Formula, Symmetry, Case, Theory, Remark, Result
GaAs, F-43m, "Ga vacancy at the As core of the perfect 60° dislocation, Burgers vector 1/2⟨110⟩, line along ⟨110⟩, glide plane (111), core structure: glide set, with a 5/7 ring and a single period, one defect per 16.0 Å of line", r2SCAN, "not checked against measurements; includes the potential of a charged line, which depends on the cell", "ε(+1/-1) − E_VBM,bulk at the core 0.47 eV"
BN, F-43m, "N vacancy at the perfect screw dislocation, Burgers vector 1/2⟨110⟩, line along ⟨110⟩, lowest core structure found, one defect per 10.2 Å of line", HSE06 on r2SCAN geometries, not checked against measurements, (+1/-3) transition level above the bulk valence band maximum for the defect in bulk material 4.51 eV
Si, "Fd-3m, no. 227", "90° Shockley partial dislocation with an Hf interstitial, Burgers vector 1/6⟨112⟩, line along ⟨110⟩, glide plane (111), core structure: glide set, with the single-period reconstruction, one defect per 15.4 Å of line", r2SCAN, not checked against measurements, "ε(+2/+1) − E_VBM,bulk at the core 0.13 eV; ε(+1/0) − E_VBM,bulk at the core 0.36 eV; (+1/0) transition level above the bulk valence band maximum for the defect in bulk material 0.63 eV; (0/-1) transition level above the bulk valence band maximum for the defect in bulk material 0.72 eV"
gallium phosphide GaP, "F-43m, no. 216", "interstitial Ni at the Ga core of the 60° perfect dislocation, Burgers vector 1/2⟨110⟩, line along ⟨110⟩, glide plane (111), core structure: glide set, with a 5/7 ring and a single period, one defect per 15.4 Å of line", r2SCAN, not checked against measurements, "ε(0/-1) − E_VBM,bulk at the core 0.90 eV; (+1/0) transition level above the bulk valence band maximum for the defect in bulk material 0.22 eV"